At the PET-MAD-S 1.6+D3(BJ) (machine-learned potential) level, Ga substituting for Cd in CdHg2ZnS4 (P3m1) (1 in 4) shows a substitution energy of -0.06 eV.
At the PET-OMat-S (machine-learned potential) level, antimony incorporated on the silicon sublattice in orthorhombic Cu$_{2}$FeSiSe$_{4}$ (Fmm2) (site fraction 1/4) (remark: doubtful) shows a substitution energy of 0.94 eV.
According to DFT-LDA, cobalt incorporated on the rhodium sublattice in trigonal RhSn (P$\bar{3}$m1) (site fraction 1/18) (remark: doubtful: it includes the strain energy of another functional's geometry) has a substitution energy of 0.79 eV.
At the MACE-MPA-0 (machine-learned potential) level, barium incorporated on the strontium sublattice (8-fold site) in triclinic Sr$_{2}$B$_{2}$S$_{5}$ (P1) (site fraction 1/8) shows a substitution energy of 0.05 eV.